DFT results

CaF2-type nickel disilicide / TASK (remark: not checked against measurements) / total Fermi surface area, summed over both spins 19.8 Å⁻² / vF (Fermi-surface average) 8.52 ×10⁵ m/s / electronic density of states at the Fermi energy, N(EF) 0.237 states/(eV atom)
α-AlF₃(011̄2) with a single AlF₃ ad-unit, reaction Al* + 3 F* + 2 NH3(g) → AlF3(NH3)2(g) at the added Al atom (originally bonded to 5 F), cell area 1.92 nm² / RPBE//r²SCAN+rVV10 (remark: not checked against measurements) / overall ΔE per removed atom -0.30 eV
bare W(110), reaction HfCp(OMe)3 → C8H13HfO3* + H* (by C-H scission; HfCp(OMe)3 = (cyclopentadienyl)trimethoxohafnium) at a full inhibitor layer of bis(dimethylamino)dimethylsilane (bound by SiMe2(NMe2)2 → SiC4H12N* + C2H6N*; 1.3 per nm²), 1.48 nm² cell, gas at 10 Pa / transition-state theory on rev-vdW-DF2//r²SCAN+rVV10 (remark: not checked against measurements; assumes that the H is carried off; with estimated vibrations) / base-10 logarithm of the per-site net rate in s⁻¹ at 150 °C, assuming no competing reactions -15.7 / base-10 logarithm of the per-site net rate in s⁻¹ at 250 °C, assuming no competing reactions -14.2 / base-10 logarithm of the per-site net rate in s⁻¹ at 350 °C, assuming no competing reactions -13.1
formation of [Ca(OH)(H₂O)₆]⁺(aq) from [Ca(H₂O)₉]²⁺(aq) with release of H⁺ and 2 H₂O into solution / r²SCAN-D4/SMD//B3LYP-D4 with no outer waters and a literature proton hydration energy (remark: the same calculation in ωB97M-V/SMD missed its lab check; the method's mean absolute error on like measurements is 4.0 log units) / −log₁₀ Ka (T = 25 °C) 11.1
Si₃₆F₈O₆₈ model of FSG (SiOF) containing 7 atom % F, one HCl molecule, one amorphous cell, at its Si11O11 ring bottleneck, nearest atom 1.74 Å from the center in the gas-free matrix, minimum penetrant–matrix distance H–O 1.82 Å / r²SCAN+rVV10 (remark: the glass is a bond-switching model) / hop length 2.7 Å / maximum host-atom displacement between the endpoints of the migration step 1.6 Å / hopping barrier for that one jump from its shallower minimum, using coarser settings 0.24 eV / hopping barrier for that one jump from its deeper minimum, using coarser settings 0.32 eV
fluorinated β-Ga2O3(010), with 11.6 F per nm², reaction Ga(NH3)* + 3 F* → Ga vacancy + GaF3(NH3)(g) at a top Ga atom (originally bonded to 3 F and 2 O), 1.37 nm² cell / HSE06-D3(BJ)//r²SCAN+rVV10 (remark: not checked against measurements; the surface is metastable, as it has a lower form) / ΔE_des of the etch product 4.86 eV
the reaction OH* → H* + O* on Si-terminated ZrSi2(021) (axes c < a < b) / rev-vdW-DF2 (remark: this method missed its lab check) / barrier height from the adsorbed reactant to the transition state 1.03 eV
initially bare bixbyite In2O3(111), after adsorbing 20.3 H per nm², 1.78 nm² cell / HSE06//r²SCAN+rVV10 (remark: a rebuilt layer, which a real surface needn't reach; electrons probably enter the slab's conduction band, so it's sensitive to the cell and method) / highest occupied state of the slab's upper half relative to the vacuum level -5.13 eV / lowest unoccupied state in the upper half of the slab, referenced to the vacuum level -2.40 eV
self-trapped holes (a peroxide at charge +2) in amorphous In-Ga-Zn oxide (In:Ga:Zn = 5:1:6), on atoms within a few Å of an O site at the top of the valence band, originally bonded to Zn at 1.99 Å, Zn at 2.01 Å, In at 2.10 Å, Zn at 2.17 Å / HSE06 hybrid DFT (remark: a learned potential made the glass; not checked against measurements, and a related check on crystals missed; one site in one model) / (2+/0) level's depth below the conduction band minimum 1.63 eV / (2+/0) level relative to the valence band maximum 0.59 eV
short-circuited LaNiO₃(001)/ZrO₂(001)/LaNiO₃(001) capacitor with a polar Pca2_1 film and NiO₂-terminated electrodes, 8 cation planes thick, cubic perovskite LaNiO3 strained to fit the film, abrupt single-domain model, polarization counted from cubic fluorite / RPBE on r²SCAN+rVV10 geometries (remark: the same calculation in HSE06 missed its lab check; the electrode is strained by up to 5.7%; an electrode reconstructed; carriers spilled into the film in r2SCAN+rVV10, so barriers and fields reflect a pinned band edge, not the interface) / electron barrier height for polarization directed away from the interface 3.93 eV / conduction-band offset from the electrode Fermi level (P toward the interface) 3.66 eV / p-type Schottky barrier with polarisation pointing away from the interface 0.03 eV / EF − EV at the interface that the polarisation points towards 0.30 eV
gas-phase elimination of an atomic bromine anion from SiHClBr₂⁻ to leave SiHClBr / ωB97M-V//ωB97X-D3(BJ) (remark: not checked against measurements) / dissociation energy (T = 0 K) 1.51 eV
the reaction SiF2N(CH3)2* → N(CH3)2* + SiF2* on Si-terminated Mo3Si(110) / rev-vdW-DF2 / N-Si separation at the saddle point for the dissociating bond 2.93 Å / magnitude of the TS imaginary frequency with the slab atoms held fixed 74 cm^-1 / net charge on the adsorbate at the saddle point (Bader partitioning) -0.83 e / ZPE correction to Ea,fwd -0.08 eV
ruthenium aluminide (RuAl) (space group Pm3̄m, cubic), argon trapped by the ruthenium vacancy, Ar coordinated by 8 Al and 6 Ru / r2SCAN meta-GGA / QTAIM atomic charge q(Ar) -0.28 e / V_Bader(Ar) 15.6 Å^3
amorphous InGaZnO4 of low density (4.75 g/cm³), Zn atom (neighbours O at 1.84, 1.86 and 1.89 Å; nearest metal Zn at 2.71 Å; 2.8 Å from the defect) at an O vacancy (charge +2; the missing O was bonded to 1 Ga and 2 Zn; nearest metals Ga at 2.5 Å, Zn at 2.8 Å, Zn at 2.9 Å, In at 3.0 Å and Ga at 3.7 Å) / HSE06 on r²SCAN geometries (remark: such values missed their lab check; a learned potential made the glass) / QCC C_Q for Zn-67 58.3 MHz / EFG tensor asymmetry 0.22
free pair of neutral nickel and gallium atoms, collision: head-on, energy: CM frame, electronic state: lowest found / scalar-relativistic LDA (remark: not checked against measurements) / classical turning point at 1000 eV 0.545 Å / classical turning point at 3000 eV 0.3858 Å
HfCp2Me2 adsorbed on amorphous SiO2 with 2.1 OSiMe3 and 2.1 OH per nm², coverage 0.69 per nm², intact / r²SCAN+rVV10 (remark: not checked against measurements; one small patch, and a learned potential made the glass; the surface is metastable, as it has a lower form) / E_ads (negative for stable adsorption) -0.83 eV
reaction of H₃O⁺(aq) with the SiO₂ model cluster Si(OH)₃-OSiH₃ that hydrolyzes the Si–O bond, explicit solvation by 2 further H2O, 1 mol dm⁻³ etchant, by an associative mechanism / ωB97M-V/C-PCM//B3LYP-D4 (remark: this method missed its lab check; probably too high, as the hydronium must stay beside the bond) / ΔG‡ at 25 °C (maximum rise in G from the reactants or any prior minimum) 75.4 kJ/mol / log10 of the Eyring rate constant per bond (s⁻¹) at 25 °C and 1 M etchant -0.4
single Rh adatom at a triangular-microfacet step edge (B step) on the (0001) face of Ru / GGA-PBEsol (remark: the same calculation in r2SCAN+rVV10 missed its lab check on metal adatoms) / adatom adsorption energy at the lower step edge, referenced to the isolated atom (negative if bound) -6.466 eV
amorphous In-Ga-O with In:Ga = 2:1, O atom (bonded to 2 In and 1 Ga at 1.83 to 2.30 Å), defect-free, melt-quenched sample 1 / r2SCAN meta-GGA (remark: such values missed their lab check; a learned potential made the glass) / ¹⁷O quadrupolar coupling constant C_Q 5.23 MHz / EFG tensor asymmetry 0.16
Y in place of Hf paired with a vacancy of O at the 180° domain wall on (100) in polar orthorhombic (Pca21) Hf0.5Zr0.5O2, with the tetragonal pattern kept and the polar layers in register, cations ordered in planes that alternate along c, charge +1, defect at (0, 0, 0) and (0.25, -0.25, 0.25) of the non-polar parent's cell, 3-fold O site, one defect per 51 Å² of wall / HSE06 on r²SCAN+rVV10 geometries (remark: not checked against measurements; the defect changes its form as the wall passes; uncorrected for its images' field, which can attract the wall) / abs(ΔE) between the two domains 0.126 eV
SiI₃OH adsorbed on Si-terminated t-MoSi₂(112) / r²SCAN+rVV10//rev-vdW-DF2 (remark: the same calculation in rev-vdW-DF2 missed its lab check on binding energies) / ΔG_ads (harmonic approximation, 200 °C, 10 Pa) 0.53 eV / ΔG_ads (harmonic approximation, 300 °C, 10 Pa) 0.82 eV / ΔG_ads (harmonic approximation, 400 °C, 10 Pa) 1.10 eV
gas-phase dissociation GeMe3(OAc)⁺ → GeMe3 + OAc⁺ (rearranged) / ωB97M-V//ωB97X-D3(BJ) (remark: not checked against measurements) / dissociation energy (T = 0 K) 3.32 eV
clean, 2×1-reconstructed (001) face of silicon, band of the antisymmetric stretch of H bonded to two Si (one mode per cell) at the reacting site after the step Si2H6(g) → Si2H5* + H* (at the two atoms of one dimer (bare Si and bare Ge)), simulation cell of 2.4 nm² / r²SCAN+rVV10 (remark: not checked against measurements; this method's intensities are noisy on Si and Ge, and weak ones by twofold or more; the product may have lower forms) / infrared intensity I⊥ (per cell, field perpendicular to the surface plane) 110 km/mol
dangling bond on a Si atom back-bonded to two Si atoms and one Ge atom near the interface of nitrided SiO₂ with Si₀.₇₅Ge₀.₂₅(110) pseudomorphically strained to Si, d_int = 1.0 Å (in Si₀.₇₅Ge₀.₂₅, from interface #2) / HSE06 hybrid DFT (remark: one site in one model; this method failed its lab check on Si and SiC) / vertical CTL from q = 0 to q = -1 with respect to the Si₀.₇₅Ge₀.₂₅ VBM 1.01 eV / E_relax after vertical transition (0 → -1) 0.37 eV / vertical CTL from q = -1 to q = 0 with respect to the Si₀.₇₅Ge₀.₂₅ VBM 0.24 eV / E_relax after vertical transition (-1 → 0) 0.41 eV / ΔQ (0/-1) 3.0 amu^½ Å
P21/c monoclinic phase of ZrO₂ with Ca dopants on 3.12% of cation sites and Mo co-dopants on 3.12%, cell and ions relaxed to zero stress, single Zr₃₀CaMoO₆₄ SQS cell / GGA-PBEsol / εr^S (static, mean) 21.5 / minimum principal value of the static relative permittivity tensor at fixed strain 17.4 / middle principal static relative permittivity at fixed strain 22.5 / highest principal static relative permittivity at constant strain 24.5
aqueous [Cr(NH3)2(OH)(H2O)3]²⁺, octahedral, quartet / ωB97M-V/SMD//B3LYP-D4 with 12 explicit outer waters / total IAO charge on the outer water molecules 0.39 e
gaseous Ir(hfac)(cod), name: (1,5-cyclooctadiene)(hexafluoroacetylacetonato)iridium / ωB97M-V without VV10//ωB97X-D3(BJ) (remark: not checked against measurements) / orientationally averaged static electronic polarizability 29.5 Å^3
reaction Hacac* → acac* + H* on Si-terminated MnP-type RhSi(011) (axes b < a < c), Hacac: acetylacetone (enol), acac: acetylacetonate / harmonic transition-state theory on rev-vdW-DF2 (remark: this method missed its lab check on barriers; the barrier may be too low, as DFT didn't follow the whole path) / log₁₀ of the forward rate constant kf (s⁻¹) at 200 °C 9.7 / log₁₀ of the forward rate constant kf (s⁻¹) at 300 °C 10.2 / log₁₀ of the forward rate constant kf (s⁻¹) at 400 °C 10.5 / log10 of the reverse rate coefficient in s⁻¹ per surface site at 300 °C, for unit coverages of the reacting species 6.1 / log10 of the probability of reaction per surface impingement from the gas at 300 °C 0.0
aluminum arsenide (AlAs), Li substituting for Al, charge -2, defect conc. 1E20 cm-3, w/o free-carrier scattering / HSE06 (partly with r²SCAN force constants) + T-matrix and Boltzmann transport (remark: the same calculation in r2SCAN missed its lab check on dopants that give free carriers; the change in the bonds probably reaches beyond the atoms calculated) / average mass-only phonon-defect scattering rate at 0.5 THz 0.0011 ns⁻¹ / average mass-only phonon-defect scattering rate at 1 THz 0.019 ns⁻¹ / average mass-only phonon-defect scattering rate at 1.5 THz 0.11 ns⁻¹ / average mass-only phonon-defect scattering rate at 2 THz 0.45 ns⁻¹ / average mass-only phonon-defect scattering rate at 3 THz 4.6 ns⁻¹ / average mass-only phonon-defect scattering rate at 4 THz 7.2 ns⁻¹
gas-phase ion-pair formation e⁻ + MeN=CH2 → CH3NCH⁺ + H⁻ + e⁻, parent molecule: N-methylmethanimine / CCSD(T)//ωB97X-D3(BJ) (remark: not checked against measurements) / thermochemical threshold at 0 K 9.63 eV
CoSi (space group P213), free-standing 1.75 nm thick (100) film, 32 atomic layers, both faces Co/Si-terminated and cut 1.32 Å above the next Co/Si layer / RPBE on rescaled r²SCAN geometries (remark: this method missed its lab check on elements' work functions) / work function 4.56 eV
gaseous CoF3, name: cobalt trifluoride / PBE0-D3(BJ)//ωB97X-D3(BJ) (remark: not checked against measurements; a ground state's spin is unsure) / adiabatic ionisation potential (AIP) 13.04 eV